Calculated properties

Compound	Symmetry	System	Method	Result	measured
layered lithium chromium oxide	-	-	r2SCAN+rVV10	shear modulus 90 GPa; Young's modulus 223 GPa	-
bct triiron boride	-	-	DFT-r2SCAN	density 7.50 g/cm³; energy above competing phases 38 meV/atom; cohesive energy 5.19 eV/atom; states at Fermi level 0.50 per eV per atom	density 7.3 g/cm³ (tetragonal, theoretical density)
HfTi3Mo2	Imm2, orthorhombic	-	DFT-PBE	shear modulus 36 GPa; Young's modulus 99 GPa	-
BaMn2O3	Immm, orthorhombic	double counting: following, kelvin: 600	PBEsol+DMFT at 600 K	magnetic ions' share of the states at the poorer edge of the gap by DMFT, taken as 0 if there is no gap or a wide band sets it 0.0 %; mean lasting moment of the Mn atoms by DMFT 4.8 μB	-
Fe2Sc3Al3O12	Ia-3d, cubic	-	r2SCAN+U	density 4.14 g/cm³; energy above competing phases 67 meV/atom	-
double perovskite LiBa2ReO6	Fm-3m, cubic	-	DFT-r2SCAN	formation energy -2.59 eV per atom	-
cesium vanadium trichloride	P63/mmc, hexagonal	-	r2SCAN+U+rVV10	spin polarisation of a current along its best direction 0.0 %; largest altermagnetic splitting 0.00 eV; mean altermagnetic splitting 0.000 eV; lead of the best altermagnetic order over the best other -0.3 meV per magnetic atom	-
manganese carbodiimide	Fdd2, orthorhombic	-	DFT-r2SCAN	magnetic moment 0.00 μB per atom	-
SrNi4PtSi3	Cmcm	-	DFT-r2SCAN	formation energy -0.65 eV per atom	-
Cu2ZnSnSe2S2	Fmm2, orthorhombic	-	DFT-r2SCAN	density 5.17 g/cm³; energy above competing phases 21 meV/atom; cohesive energy 3.45 eV/atom	-
Na2NiFeF7 weberite	-	transition: Curie	r2SCAN+U fit to orders	mean-field Curie temperature by the fit to orders 144 K; Curie-Weiss temperature by the fit to orders -117 K; magnon bandwidth by the fit to orders 40 meV; spin-wave stiffness by the fit to orders 106 meV Å²	Curie-Weiss temperature -50 K
orthorhombic OsB2	Pmmn	-	DFT-r2SCAN	density 12.82 g/cm³; energy above competing phases -4 meV/atom; cohesive energy 7.07 eV/atom; states at Fermi level 0.18 per eV per atom	density 12.83 g/cm³ (orthorhombic, theoretical density)
Ca4Mn2RuO9	R3, rhombohedral	-	r2SCAN+U	largest atomic moment 4.09 μB; magnetisation 0.00 T; lead of parallel spins over the best other order -64 meV per magnetic atom	-
Y4N2SeS2	C2/m, monoclinic	-	the RPA on the volume (on PBEsol's orbitals)	volume by the RPA 21.62 Å³ per atom	-
Ra2BiI	Fd-3m	-	r2SCAN+rVV10	magnetic moment 0.00 μB per atom	-
NaFeO2	P3121	-	r2SCAN+U	density 3.45 g/cm³; energy above competing phases 47 meV/atom	NaFeO2 (phase not stated): density 4.05 g/cm³